First-principles data

## Cd3Zn2STe4 [R3m]
HSE06 results
electron effective mass: 0.14 mₑ